Computed values

Q: What does r2SCAN meta-GGA give for interstitial Cr diffusion in θ-Al2O3 [C2/m] (path: the lowest for long-range travel along one line, charge 0) (remark: a rival form or path lies close; the supercell may bias an open shell's anisotropy; not checked against measurements)?
A: The lowest principal value of the migration dipole tensor, P_saddle − ⟨P_ground⟩ with the ground state averaged over its orientations (positive when it dilates the lattice) is -1.6 eV, the middle eigenvalue of ΔP = P_saddle − ⟨P_ground state⟩, with ⟨ ⟩ the average over orientations (positive for lattice expansion) is -0.4 eV and the largest principal value of the saddle-point elastic dipole tensor relative to the orientationally averaged ground-state dipole tensor (positive for lattice expansion) is 1.4 eV.

Task: estimate the G0W0@ωB97X-D3(BJ)//ωB97X-D3(BJ) result for gaseous ReF4 (name: rhenium tetrafluoride) (remark: not checked against measurements).
Answer: binding energy of occupied level 1, counted from the highest, with levels of like energy grouped 11.1 eV, binding energy of occupied level 2, counted from the highest, with levels of like energy grouped 12.6 eV, binding energy of occupied level 3, counted from the highest, with levels of like energy grouped 14.7 eV, binding energy of occupied level 4, counted from the highest, with levels of like energy grouped 15.1 eV, binding energy of occupied level 5, counted from the highest, with levels of like energy grouped 15.4 eV and binding energy of occupied level 6, counted from the highest, with levels of like energy grouped 15.6 eV

Task: estimate the r2SCAN+rVV10 result for a surface Ru atom (bonded to 2 H and 9 Ru, and to N of the adsorbate; 0.1 Å above the adsorbate-free surface's top heavy atom; one of 2 alike) beside intact adsorbed Al(NMe2)3 on Ru(0001)-(1×1)-H with H in all fcc hollows (coverage 0.99 × 10¹⁴ cm⁻²) (remark: a bond of the surface opens).
Answer: minimum Ru–H bond length 1.83 angstrom, maximum bond distance r_max(Ru–H) 1.87 angstrom, Ru-Ru bond length (min) 2.66 angstrom, maximum bond distance r_max(Ru–Ru) 2.81 angstrom and surface–adsorbate Ru–N bond length 2.53 angstrom

Task: estimate the r2SCAN meta-GGA result for a Zn atom (bonded to 4 O; to 3 O without the defect; 3.99 Å from the defect) at an O vacancy with one H 4.1 Å away (charge -1; as H on metal; the missing O was bonded to 2 Ga and 1 Zn; the metals nearest to the vacant site are Zn at 1.3 Å, Ga at 1.4 Å, Ga at 2.5 Å, Ga at 3.3 Å and Ga at 3.7 Å) in amorphous Ga-Zn mixed oxide with a molar Ga-to-Zn ratio of 2:1 (remark: such values missed their lab check; a learned potential made the glass; metals trap two of the electrons; includes a lasting rearrangement of the glass).
Answer: zinc-67 quadrupolar coupling C_Q 51.7 MHz and ηQ 0.21

Task: estimate the r2SCAN meta-GGA result for a Ga atom (bonded to 5 O; 3.70 Å from the defect) at an O vacancy with one H 3.2 Å away (charge -1; as H on metal; the missing O was bonded to 2 In, 1 Ga and 1 Zn; the metals nearest to the vacant site are Ga at 1.5 Å, In at 1.9 Å, In at 2.1 Å, Ga at 3.7 Å and In at 3.8 Å) in amorphous multicomponent oxide with In, Ga and Zn cations in a mole ratio of 4:1:1 (remark: such values missed their lab check; a learned potential made the glass; it may ionize in a larger cell; metals trap two of the electrons, and in HSE06 such forms are almost never as stable as charge +1; includes a lasting rearrangement of the glass).
Answer: ⁷¹Ga NMR quadrupolar coupling parameter C_Q -19.1 MHz and ηQ 0.67

Q: What does HSE06 on r2SCAN+rVV10 geometries give for vacancy-containing ZrO2, antipolar o-phase (Pbca), 1.56% of O lattice sites unoccupied without compensation (clamping: polar-phase (001) plane at +2% biaxial strain, orientation: lowest in energy for this phase, cell: Zr32O63) (remark: not checked against measurements)?
A: The offset of the highest occupied level from that of the polar Pca2_1 film, aligned at the anions is -0.08 eV and the CBM position referenced to the CBM of the polar Pca21 film, using anion alignment is -0.12 eV.

Task: estimate the DFT (PBEsol) result for the band of the O-H stretch of weakly hydrogen-bonded OH bonded to two Hf (one mode per cell) at the reacting site after the step O-H* + MoO2Cl2 → O-MoO2Cl* + HCl on hydroxylated monoclinic HfO2(001), with 7.6 bridging OH per nm² (1.1 nm² cell) (remark: the product may have lower forms).
Answer: average length of the bonds undergoing the stretching vibration 0.979 angstrom

Q: What does r2SCAN+rVV10 give for the reaction AsHC(CH3)3* → AsH* + H* + CH2C(CH3)2(g) (β-hydride elimination; the group's β H atom goes to a surface P atom that is bonded to its site) at two bonded surface atoms (Ga-AsHC(CH3)3 and P-H) on GaP (110) surface, otherwise clean (1.25 nm² surface cell)?
A: The Bader charge of reacting P (TS) is -0.76 e, the Bader charge of reacting As (TS) is -0.21 e and the Bader charge of reacting H (TS) is 0.15 e.

Q: What does HSE06 hybrid DFT give for Ru on Zn's site in wurtzite ZnO [P63mc] (net spin 4 μB at charge +2 and 5 μB at charge +1, in a metastable form at charge +2) (remark: a lower electronic state was found; one vibration describes it poorly; from an extrapolated curve; such barriers missed their lab check, and real ones can be far lower)?
A: The Marcus barrier for electron capture in charge state +2 is 0.02 eV and the Marcus hole-capture barrier, q = +1 is 0.07 eV.

Q: What does r2SCAN+rVV10 give for a ferroelectric o-phase (Pca21) Hf0.5Zr0.5O2 (001) layer between two grounded Ti-terminated TiN (111) contacts (8 cation planes thick, ordered alloy, rock-salt TiN strained to fit the film, abrupt single-domain model, polarization counted from cubic fluorite, with 1/2 O removed for each outermost cation at its top interface) (remark: not checked against measurements; such voltages were far off in lab checks, mostly with the wrong sign)?
A: The built-in voltage Vbi (top minus bottom electron barrier, D = 0) is 0.11 V.

Q: What does LAK on r2SCAN geometries give for an O atom (bonded to 2 Ga and 1 Zn at 1.81 to 2.09 Å) in amorphous Ga-Zn mixed oxide with a molar Ga-to-Zn ratio of 5:1 (defect-free quenched configuration #8) (remark: such values missed their lab check; a learned potential made the glass)?
A: The oxygen-17 quadrupolar coupling C_Q is 4.80 MHz.

Q: What does ωB97M-V/SMD//B3LYP-D4 with no outer waters give for [Co(C10H12N2O8)(OH)]³⁻(aq) (distorted octahedral, quartet, ligand bound by 2 amine N and 3 carboxyl O; ligand, in any protonation state: ethylenediaminetetraacetate)?
A: The energy of the highest occupied molecular orbital is -8.202 eV, the E(LUMO) (may correspond to a diffuse state) is 0.978 eV, the ΔG_solv (implicit solvent) is -1482.2 kJ mol⁻¹ and the electric dipole moment with respect to the center of mass is 13.48 D.

Q: What does HSE06-D3(BJ)//r2SCAN+rVV10 with a ωB97M-V cluster correction give for the reaction Si-H* + GeBr4 → Si-GeBr3* + HBr (ligand exchange on a hydrogen-ended surface) on hydrogen-passivated Si(100)-2×1 surface with one H bonded to each dimer Si atom (1.18 nm² supercell) (remark: not checked against measurements)?
A: The barrier height ΔE‡ referenced to the adsorbed reactant state is 1.75 eV, the ΔE‡ relative to separated reactants is 1.18 eV, the Ea,rev (from adsorbed products) is 1.73 eV and the overall barrier height including desorption, max(Ej − Ei) over all states i and later states j is 1.75 eV.

Q: What does ωB97X-D3(BJ) give for the post-reaction complex of the ligand exchange MoBr4 + SiH2I2 → MoBr3I + SiH2BrI in the gas phase (on the triplet surface)?
A: The Si–Br distance (bond formed in the reaction) is 2.25 angstrom and the Mayer bond index of the Si-Br bond that the reaction creates is 0.99.

Task: estimate the HSE06 ΔSCF result for a Ga atom (bonded to 3 O at 1.88 to 2.06 Å and 1 Zn at 2.38 Å; 1.7 Å from the defect's centre; 2.2 Å into the amorphous InGaZn4O7 from the interface) at an O vacancy (charge 0; 1.0 Å into the amorphous InGaZn4O7 from the interface) in a stack of bilayer of a-Al2O3 on top of a-InGaZn4O7 (remark: atoms' shifts narrowly missed their lab check; one small model of the interface; includes a wider rearrangement of the stack; atoms move off their sites).
Answer: XPS binding-energy shift of Ga 2p from the same atom's defect-free value -0.77 eV

Task: estimate the r2SCAN + Kubo-Greenwood on PBEsol geometries result for randomly placed P atoms on Al sites in RuAl [Pm-3m] (mean over directions with stationary atoms, defect-to-lattice-site ratio 2.8:100, or 6% of the aluminum positions).
Answer: residual electrical resistivity 5.1 μΩ cm and ρ_res/c (c = defect concentration) 1.8 μΩ cm per % of sites

Task: estimate the rev-vdW-DF2 result for outward migration of fluorine at Pd(111) (F coverage 10.1 atoms/nm² (6 per cell), most weakly bound atom moving from its most stable subsurface site (depth ≤ 2.15 Å) to its most stable surface site, the rest staying adsorbed) (remark: not checked against measurements; a host atom moved far off its site; metastable, as a structure with a displaced host atom lies lower; the saddle leads to a state with a displaced host atom; not the effective barrier, as the route passes a lower minimum that would trap the atom).
Answer: energy of the saddle point relative to the starting site, without zero-point energy 0.06 eV

Q: What does HSE06 on r2SCAN+rVV10 geometries give for tetragonal (P42/nmc) Hf0.5Zr0.5O2 with Y on 12.5% of the cation sites and compensating vacancies on 3.12% of the O sites (clamped to the polar phase's (111) plane at -2% biaxial strain, in its own lowest orientation, one quasi-random Hf14Zr14Y4O62 cell) (remark: the same calculation in r2SCAN+rVV10 missed its lab check)?
A: The energy relative to the polar orthorhombic Pca2_1 film is -21.6 meV per formula unit.

Q: What does ωB97M-V//ωB97X-D3(BJ) give for gaseous CrO2(NEtMe)2 (name: bis(ethylmethylamido)dioxochromium) (remark: spin-contaminated)?
A: The energy of the relaxed cation relative to the cation at the neutral geometry is -0.33 eV.

Task: estimate the HSE06+D3(BJ)//r2SCAN+rVV10 result for an isolated Fe adatom on the bare GaN(10-10) surface (unreacted on the surface) (remark: the same calculation in r2SCAN+rVV10 missed its lab check; the intact adatom is only metastable).
Answer: energy gain on adsorption of an isolated atom, E(slab) + E(free atom) − E(adatom/slab) 2.54 eV

Q: What does r2SCAN+rVV10 give for the reaction Si-O + H2S → Si-SH + H-O of one molecule with one Si-O bond in SiO2 (amorphous, Si:OH = 6:1, model formula Si36O75H6) (for one representative 1.61 Å Si–O bond, attacked Si coordinated by 4 O, leaving O by 2 Si, Si–O–Si angle 150°) (remark: not checked against measurements; the glass is a bond-switching model)?
A: The insertion energy of the intact molecule from the gas phase to a site beside the bond in the empty glass is -0.46 eV.

Task: estimate the DFT (PBEsol) result for the band of the rock of CH3 bonded to N (the 3rd highest in wavenumber of 4 such; one mode per cell) at the reacting site before the step NMe2* → NMe* + CH3* (earlier: NMe2 is adsorbed alone) on clean Mo(110) (cell area 1.1 nm²) (remark: not checked against measurements).
Answer: IR intensity per cell with the field normal to the surface 0.0 km/mol

Q: What does r2SCAN on r2SCAN+rVV10 geometries give for an O atom (in O4Ru; bonded to Ru; one of 2 alike) of reacted RuO4 (turned into CH3O4Ru (with CH3 from the slab, on Si)) on (101) face of alpha-cristobalite (SiO2) bearing 4.9 silicon-bonded CH3 groups per square nanometer (coverage 0.61 × 10¹⁴ cm⁻²) (remark: other products may be lower)?
A: The net Bader charge of the oxygen atom in the ground state is -0.63 e.

Q: What does DD-r2SCAN give for a Sn–vacancy defect pair (Sn_Ga–v_In) in InGaZnO4 [P2/m] (ordered-cation cell, In site, coordination number 6 (O), d_avg = 2.19 Å, M = 1 μB (q = -1), M = 0 μB (q = -2)) (remark: the same atoms are lower as another defect; from an extrapolated curve; such barriers missed their lab check, and real ones can be far lower)?
A: The classical hole-capture energy barrier from the crossing of the configuration-coordinate curves, initial charge -2 is 0.14 eV.

Q: What does ωB97M-V/SMD//B3LYP-D4 give for aq. H2O2 oxidation of SiH2(GeH3)-GeH3 (Si-Ge bond, SiGe cluster model) (1 extra explicit H2O, 1 M etchant, one-step oxidation) (remark: this method missed its lab check; ωB97M-V's barriers for Ge and SiGe are far above those from measured etch rates)?
A: The overall free-energy barrier ΔG‡ (25 °C, largest climb from the reactants or any earlier minimum) is 139.7 kJ mol⁻¹, the log10 of the per-bond transition state theory rate in s⁻¹ at 25 °C in 1 M etchant is -11.7 and the log10 of the dilute-limit bimolecular TST rate constant per bond in M⁻¹ s⁻¹ at 25 °C is -11.7.

Task: estimate the harmonic transition-state theory on rev-vdW-DF2 result for the reaction Ni(dmap)2* → Ni(CH3N(CH3)CH2C(CH3)O)(dmap)* + H* on Al/Ni-terminated NiAl(110) precovered with 11.0 H per nm² (1.64 nm² cell, dmap: 1-dimethylamino-2-propoxide) (remark: this method missed its lab check on clean surfaces' barriers; the saddle has no imaginary mode on a rigid slab; any barrier to entering the layer is left out; may be too fast, as any rise to the separated fragments isn't counted).
Answer: log10 of the reactive sticking coefficient at 300 °C, neglecting site blocking by the layer -2.6

Q: What does TASK on r2SCAN geometries give for the F-43m InSb host with selenium incorporated at 3.12% of the antimony lattice positions (4.5×10²⁰ cm⁻³) (without spin-orbit coupling, r2SCAN+rVV10 cell size and shape kept as before doping, periodically spaced neutral dopants) (remark: not checked against measurements; the Fermi level is uncertain; the sampled k-points may miss some valleys)?
A: The Fermi energy measured from the bottom of the conduction band is 1.061 eV.

Q: What does PBEsol on HSE06 geometries give for Rh on the Ga site in β-Ga2O3 (charge +1, spin 1/2, on the Ga site with 6 O at a mean 2.00 Å, about Cs symmetry, nucleus: Ga with 6 O at 1.92 to 2.13 Å, 3.12 Å from the atom with the most spin, mean of 2 alike)?
A: The e²qQ/h for ⁶⁹Ga is 10.2 MHz and the spin density integrated over the atom's Voronoi cell is 0.002 electrons.

Q: What does ωB97M-V/SMD//B3LYP-D4 give for the third transition state in the aqueous oxidation of the Si-Ge bond of Si(OH)2-Ge on an edge of a ten-atom cage cut from silicon and capped with H, as on a (100) face, with Si elsewhere (a cluster model of SiGe) by H2O2 (3 further explicit waters, etchant at 1 mol/L, multistep oxidation; at this point: Ge-O forms, Si-Ge breaks, O-O breaks and 3 H transfers)?
A: The Si–Ge(leaving group) Wiberg bond index is 0.60, the intrinsic atomic orbital (IAO) charge on the Si center is 1.30 e and the IAO partial charge of the leaving germanium atom is -0.17 e.

Task: estimate the LAK on r2SCAN geometries result for InP (F-43m) at 6.25% Y occupancy of the In site (1.2×10²¹ Y atoms per cm³) (without spin-orbit coupling, r2SCAN+rVV10 cell size and shape kept as before doping, periodically spaced neutral dopants) (remark: not checked against measurements).
Answer: average energy of the resonant Y d level in the conduction band (VBM = 0) 2.90 eV, lowest energy of the yttrium d level in the conduction band, referenced to the top of the valence band 2.50 eV, upper edge of the Y d level in the conduction band relative to the VBM 3.40 eV, Y d-level filling in the conduction band 0.0 % and Y character of the Y d level in the conduction band 38 %

Task: estimate the r2SCAN+rVV10 result for polar o-ZrO2 with 6.25% of the cations replaced by Ca and 3.12% of the O sites left vacant as compensation ((111)-oriented film at 0% biaxial strain, single Zr30Ca2O62 special quasirandom structure) (remark: the polar phase is strongly distorted).
Answer: mass density 5.778 g/cm^3 and effective polar phonon frequency 259 cm^-1

Q: What does r2SCAN with a full core hole give for an O atom (neighbours Zn at 1.90 Å (which has 5 O), Zn at 1.90 Å (4 O), Zn at 1.94 Å (4 O)) in amorphous multicomponent oxide with In, Ga and Zn cations in a mole ratio of 1:1:4 (quenched structure 5, no defects, broadening of 1 eV, energy axis shifted so the ZnO peak matches experiment) (remark: not checked against measurements; a learned potential made the glass)?
A: The X-ray absorption cross-section σ at O K-edge peak 1 of 3 is 1.00 Mb, the oxygen K-edge photoabsorption cross section at peak 2 of 3 is 0.50 Mb and the oxygen K-edge X-ray absorption cross section at peak 3 of 3 is 0.49 Mb.